First-principles data

Task: estimate the ωB97M-V//r2SCAN+rVV10 result for HfCl₄ on a Si₀.₅Ge₀.₅(100) slab with Si-bound OH and Ge-bound H on each dimer, on alternating sides of the row (adsorbed without dissociation, 0.82/nm²) (remark: not checked against measurements; one random arrangement of the alloy).
Answer: adsorption energy (negative if bound) -1.36 eV

Task: estimate the LAK + Landauer transport result for Sc at the (221)[11̄0] Σ9 STGB of fcc Cu (on Cu sites, solute coverage 1.3 atoms/nm²) (remark: the same calculation in r2SCAN missed its lab check on pure metals' clean boundaries; may not be converged).
Answer: specific resistance added to the clean boundary's 0.066 fΩ m², specific resistance 0.321 fΩ m², mean electron reflection probability 26.7 % and Landauer conductance per area 0.8338 ×10¹⁵ S/m²

Q: What does RPBE//rev-vdW-DF2 give for the reaction SiH2N(C(CH3)(NCH3))(CH3)* → Me-amd* + SiH2* on Sc/Si-terminated ScSi(010) (axes c < a < b) (Me-amd: N,N'-dimethylacetamidinate) (remark: the program warned about an electronic state)?
A: The activation barrier from the adsorbed reactant is 0.08 eV.

Q: What does transition-state theory on HSE06-D3(BJ)//r2SCAN+rVV10 give for HfCl4 adsorbed on a full inhibitor layer of aniline (bound by aniline + OH* → C6H6N* + H2O; 2.3 per nm²), less one molecule per cell, on hydroxylated monoclinic ZrO₂ (1̄11) surface with a bridging OH density of 4.5 nm⁻² (simulation cell cross-section 1.33 nm²) (remark: not checked against measurements; with estimated vibrations)?
A: The Arrhenius activation energy of molecular desorption (250 °C) is 3.17 eV, the log10 of the rate constant of molecular desorption in s⁻¹ (150 °C) is -20.5, the log10 of the rate constant of molecular desorption in s⁻¹ (250 °C) is -13.2 and the log10 of the rate constant of molecular desorption in s⁻¹ (350 °C) is -8.4.

Task: estimate the HSE06 ΔSCF on r2SCAN+rVV10 geometries result for an Al atom (in C2H6Al; bonded to 2 C, and to 2 O of the surface) of reacted AlMe2Cl (split into C2H6Al (on O) and Cl (on Zn)) on hydroxylated wurtzite ZnO(0001) surface with 5.6 OH per nm² in bridge sites (adsorbate coverage of 0.92 per nm²) (remark: not checked against measurements; the slab has an unscreened polarization field; other products may be lower).
Answer: core-level Al 2p3/2 binding-energy shift (relative to Al bonded to 2 C and Cl in gaseous AlMe2Cl) -4.60 eV

Q: What does HSE06 + transition-state theory with r2SCAN prefactors give for H interstitial in low-density amorphous InGaZnO₄ (4.75 g/cm³) (number of atoms: 168, sample index: 8) (remark: a learned potential made the glass; the activation energy is too high, to judge by measurements)?
A: The log10 of the defect's diffusivity in cm²/s (at 100 °C, Fermi level at the conduction band minimum, with trapping at charge -1) is -26.4, the log10 of the defect's diffusivity in cm²/s (at 200 °C, Fermi level at the conduction band minimum, with trapping at charge -1) is -21.3, the log10 of the defect's diffusivity in cm²/s (at 300 °C, Fermi level at the conduction band minimum, with trapping at charge -1) is -17.9 and the log10 of the defect's diffusivity in cm²/s (at 400 °C, Fermi level at the conduction band minimum, with trapping at charge -1) is -15.6.

Task: estimate the r2SCAN result for Nb_Al at the (110) APB in RuAl in Pm3̄m, cubic (1/2[11̄1] shift, after a sideways translation away from the ideal geometry).
Answer: Bader charge of Nb (on the site nearest the fault plane) 1.22 e, distance from Nb to its nearest atom (on the site nearest the fault plane) 2.567 Å, distance from Nb to its nearest atom (far from the fault) 2.622 Å and relaxation volume (far from the fault) 5.3 Å³

Task: estimate the ωB97X-D3(BJ) result for gaseous CClBr3 (name: tribromochloromethane).
Answer: Hirshfeld charge on the C atom -0.01 e, Hirshfeld charge on the Cl atom -0.01 e and Hirshfeld charge on each Br atom 0.01 e

Q: What does r2SCAN+rVV10 give for the reaction Hf* + F* + HCl(g) → HfCl* + HF(g) at a top Hf atom (originally bonded to already come out onto the surface, 6.3 Å from its site, and has 6 F) on fluorinated (1̄11) facet of m-HfO₂ carrying 18.3 F per square nanometre (on a reconstructed surface, cell area 1.31 nm²) (remark: not checked against measurements; the surface has many rebuilt forms, and lower ones may exist; the surface is metastable, as it has a lower form)?
A: The reaction energy of the ligand's uptake is 0.22 eV.

Q: What does r2SCAN+rVV10//rev-vdW-DF2 give for COOH(ads) → CO(ads) + OH(ads) on mixed-terminated (Al/Ir) IrAl(110) (remark: not checked against measurements)?
A: The reaction energy (each species adsorbed separately) is -0.93 eV.

Q: What does r2SCAN+rVV10 give for a C atom (in a molecule with no bond to the surface; bonded to 2 O and C) of intact adsorbed EtCOOH on amorphous SiO2 with 4.1 OH per nm² (coverage 0.69 per nm²) (remark: one small patch, and a learned potential made the glass; the surface is metastable, as it has a lower form)?
A: The shortest bond length C-O is 1.22 Å, the longest bond length C-O is 1.33 Å, the bond length C-C is 1.50 Å and the height above the adsorbate-free surface's top heavy atom is -0.8 Å.

Q: What does r2SCAN+rVV10 on rescaled r2SCAN geometries give for S at a vacancy trap site in W in Im3̄m, cubic (S coordinated by 9 W) (remark: not checked against measurements)?
A: The binding energy of interstitial S to the vacancy (positive if they attract, without zero-point energy) is 7.23 eV and the binding energy of interstitial S to the vacancy (positive if they attract, with zero-point energy from r2SCAN) is 7.28 eV.

Task: estimate the r2SCAN result for an O atom (bonded to 2 Ga and 2 Zn; 3.48 Å from the defect) at interstitial H (charge -1; as a hydroxyl; nearest metals Zn at 2.5 Å, In at 2.6 Å, Ga at 2.6 Å, Zn at 2.6 Å and Zn at 2.7 Å) in amorphous multicomponent oxide with In, Ga and Zn cations in a mole ratio of 2:1:2 (remark: not checked against measurements; a learned potential made the glass; it may ionize in a larger cell; metals trap two of the electrons, and in HSE06 such forms are almost never as stable as charge +1; without the cell's charged background, about 0.2 eV higher per unit of positive charge; with the core hole its sign may differ).
Answer: initial-state O 1s binding-energy shift (relative to its element's mean in the defect-free film) 0.68 eV and initial-state O 1s binding-energy shift (relative to the same atom without the defect) 0.52 eV

Q: What does PBEsol give for diffusion of Ta-site Al via Ta vacancies in Ta in Im3̄m, cubic (path: the lowest for long-range travel) (remark: a rival form or path lies close; this method missed its lab check)?
A: The migration barrier at a hydrostatic volume change of -1.5% is 0.801 eV, the migration barrier at a hydrostatic volume change of +1.5% is 0.786 eV, the migration barrier at -2% biaxial strain in the (110) plane in the most favourable orientation is 0.750 eV, the migration barrier at +2% biaxial strain in the (110) plane in the most favourable orientation is 0.690 eV, the migration barrier at -1% strain under uniaxial stress along [100] in the most favourable orientation is 0.799 eV and the migration barrier at +1% strain under uniaxial stress along [100] in the most favourable orientation is 0.804 eV.

Q: What does PBEsol give for Lu randomly substituted for Al in Al₃Lu in Pm3̄m, cubic (Al-site fraction 8%, overall site fraction 5.8/100)?
A: The density of states at the Fermi level is 0.44 states/(eV atom).

Task: estimate the rev-vdW-DF2 result for the reaction IrO(Me-amd)* → Ir(Me-amd)* + O* on Ir(111) (Me-amd: N,N'-dimethylacetamidinate) (remark: this method puts whole depositions too far uphill).
Answer: reaction energy (each species adsorbed separately) 0.30 eV